{"formula": "the aqueous cleavage of the Si-O bond of Si(NH2)2(OH)-OSiH3 (a cluster model of silicon oxynitride) by two HF", "case": "3 further explicit waters, etchant at 1 mol/L, its parts already together, associative path", "xc": "r2SCAN-D4/SMD//B3LYP-D4", "remark": "this method missed its lab check; probably overstates the barrier, as another protonated group would leave first", "Gibbs free energy of activation ΔG‡ at 25 °C for the greatest climb from the reactants or any previously reached minimum (whether or not on the path) [kJ/mol]": 83.6, "common logarithm of the transition-state theory (TST) rate per bond per second with 1 molar pre-associated etchant at 25 °C": -1.8}
{"formula": "amorphous SnO2", "case": "reaction Sn-O + CH3OH → Sn-OCH3 + H-O of one molecule with one Sn-O bond, at one 1.92 Å bond picked for a low transition state, with the attacked Sn bonded to 6 O, and the leaving O to 2 Sn at an angle of 140° to the bond", "xc": "PBE0-D3(BJ) on r2SCAN+rVV10 geometries", "remark": "a learned potential made the glass", "theoretical zone-center band gap of the bare supercell before adding the molecule [eV]": 3.02, "theoretical Eg (supercell, Γ, pre-reaction complex) [eV]": 2.93}
{"formula": "gallium interstitial close to the amorphous Al2O3/amorphous InGa3Zn2O8 interface", "case": "1.8 Å into amorphous InGa3Zn2O8 from interface 1, bonded to 4 O at charge +3 and to 3 O + 1 Zn at charge +1", "xc": "DFT-HSE06", "remark": "one site in one model; the glass itself may hold the carrier; includes a wider rearrangement of the stack; not converged with the cell's size; an unsure charge correction; its depth differs with its charge; this method missed its lab check; includes rebonding", "configuration-coordinate difference ΔQ between the +3 and +1 charge states [amu^½ Å]": 20.3}
{"formula": "zincite (ZnO)", "case": "P(O) center, net magnetization 1 μB (q = +2), 0 μB (q = +1)", "xc": "HISS", "remark": "one charge is never the lowest (negative U); from an extrapolated curve; such barriers missed their lab check, and real ones can be far lower", "classical thermal barrier for hole capture from the 1D configuration-coordinate model, starting charge state +1 [eV]": 0.15}
{"formula": "amorphous-phase GeO2", "case": "one H2 molecule, at one cell's bottleneck, in a ring of 8 Ge and 8 O atoms, centred 2.21 Å from the nearest atom of the undisturbed glass, closest contact H to O 2.07 Å", "xc": "r2SCAN+rVV10", "remark": "not checked against measurements; a learned potential made the glass", "percolation barrier for permeation through the glass, measured from the free gas [eV]": 0.21, "ETS − E_min for diffusion (TS: highest point of the easiest path through the glass, min: lowest-energy site) [eV]": 0.36, "zero-point energy (ZPE) correction to the energy barrier for permeation [eV]": 0.12}
{"formula": "Al1 N1 Ti2", "sg": "P63/mmc, No. 194", "case": "bismuth atom occupying an aluminum lattice site", "xc": "PBEsol on r2SCAN geometries", "remark": "not checked against measurements", "heat of solution of bismuth (references: bulk Bi and bulk Al) [eV]": 0.75}
{"formula": "wurtzite ZnS with Cd on 4.17% of the cation sites", "case": "stress-free, one quasi-random Zn46Cd2S48 cell", "xc": "DFT-HSE06", "remark": "not checked against measurements", "ε11^S (static, ⊥ c)": 8.13, "κ33 (static, fixed strain)": 8.66, "electronic dielectric constant in the basal plane": 5.08, "εzz^∞ (z ∥ c)": 5.17}
{"formula": "one S guest atom on a free-standing graphene sheet with a one-ring, six-atom pore whose 6 pore-edge carbons each hold one F", "xc": "transition-state theory on rev-vdW-DF2 on r2SCAN+rVV10 geometries", "remark": "not checked against measurements; the atom probably desorbs more easily than it passes; rough, by a factor of ten or more; no tunnelling", "log10 k (k in s⁻¹) for crossing the sheet's penetration barrier at 25 °C, starting from the landing site": -17.2, "log10 k (k in s⁻¹) for crossing the sheet's penetration barrier at 400 °C, starting from the landing site": -0.5}
{"formula": "pristine β-Si3N4(0001)", "case": "I atom (bonded to Si, and to Si of the surface; one of 2 alike) of intact adsorbed SiH2I2, surface coverage 0.67 nm⁻²", "xc": "r2SCAN+rVV10", "remark": "the surface is metastable, as it has a lower form; at best metastable, as a reacted form is lower", "I-Si bond distance [Å]": 2.49, "bond length between adsorbate I and surface Si [Å]": 2.74, "perpendicular height above the outermost heavy atom of the adsorbate-free substrate [Å]": 1.9}
{"formula": "(101) surface of α-cristobalite SiO2 with 4.9 Q³ silanols/nm²", "case": "band of the O-H stretch of OH bonded to Si (one mode per cell) at the reacting site before the step O-SiMe3* + InMe3 → O-InMe2* + SiMe4 (earlier: SiMe3(NMe2) binds at O-H and loses NMe2 as HNMe2), 1.6 nm² surface cell", "xc": "rev-vdW-DF2", "remark": "such values missed their lab check in r2SCAN+rVV10", "ν̃_harm [cm^-1]": 3653}
{"formula": "amorphous Si2N2O with 1.7 × 10¹⁴ NH2/cm², 3.4 × 10¹⁴ OH/cm² and 3.4 × 10¹⁴ NH/cm²", "case": "etch step (*N)(*O)2SiF + HF(g) → (*N)(*O)SiF2 + *OH (HF breaking the Si-O back bond, with a neighbouring group of the surface as the proton's relay), at the Si initially bonded to F (1.59 Å), O (1.62 Å), O (1.62 Å) and N (1.70 Å), breaking its 1.62 Å bond, 1.18 nm² cell", "xc": "HSE06-D3(BJ)//r2SCAN+rVV10", "remark": "one patch of a glass that a learned potential made; one site of one small amorphous model; the surface is metastable, as it has a lower form", "theoretical thin-slab bandgap (before the etch step, surface states included) [eV]": 5.28, "slab HOMO energy vs. vacuum before the reaction step [eV]": -6.67, "position of the slab's lowest empty level prior to reaction, with the vacuum level set to zero [eV]": -1.39}
{"formula": "monoclinic ScAl7N8", "sg": "Cm", "case": "Re(Al) center, ordered alloy, Wyckoff position 2a, coordinated by 4 N at an average distance of 1.91 Å", "xc": "DFT-HSE06", "remark": "spin-orbit coupling matters here, and is left out; less sure for a partly filled d or f shell; a charge may not be stable; the carriers may be the host's own; the host's gap may be too narrow", "(+4/+3) charge transition level above the VBM [eV]": 0.21, "(+4/+3) charge transition level below the CBM [eV]": 5.13}
{"formula": "a-InGaO (In:Ga = 1:5)", "case": "O atom (neighbours Ga at 1.86 Å (which has 4 O), Ga at 1.87 Å (4 O), Ga at 1.94 Å (5 O)), undefected host, quenched structure no. 3, broadening width 1 eV, energies corrected to reproduce the experimental peak in ZnO", "xc": "r2SCAN with a full core hole", "remark": "not checked against measurements; a learned potential made the glass", "O K-edge σ_abs at peak 1 of 3 [Mb]": 1.08, "absolute height of the 2nd of 3 peaks in the oxygen K-edge absorption spectrum [Mb]": 1.16, "maximum cross-section of the 3rd of 3 peaks in the O K-edge absorption spectrum [Mb]": 1.04}
{"formula": "alpha-GaN", "case": "(Li(Ga) + Mn(Ga)) complex, charge 0, Cs symmetry, local vibrational mode: the 6th highest of 7, mostly of atoms other than the defect's Li, in a phonon gap", "xc": "DFT-r2SCAN", "remark": "its lab check passed, but had no case like this", "Δω_harm (¹⁴N → ¹⁵N at an N site 2.21 Å from the defect Li) [cm^-1]": -8.5}
{"formula": "TiN(111) surface with every next-layer N site taken by O and H bound to one O in three", "case": "reaction O-H* + InMe3 → O-InMe2* + CH4 (first ligand exchange), 0.93 nm² supercell", "xc": "transition-state theory on r2SCAN+rVV10", "remark": "this method missed its lab check on barriers", "log10 of the rate constant in s⁻¹ from the adsorbed state at 100 °C": 10.6, "log10 of the rate constant in s⁻¹ from the adsorbed state at 200 °C": 11.2, "log10 of the rate constant in s⁻¹ from the adsorbed state at 300 °C": 11.5, "log10 of the rate constant in s⁻¹ from the adsorbed state at 400 °C": 11.8}
{"formula": "chd adsorbed on Rh(111) precovered with 1.9 (MeCp) per nm²", "case": "1.57 nm² cell, chd: 1,3-cyclohexadiene", "xc": "rev-vdW-DF2", "q_Bader(ads) [e]": -0.25, "work function change upon adsorption, ΔΦ [eV]": -0.15, "top harmonic vibrational frequency of the adsorbed species [cm^-1]": 3021}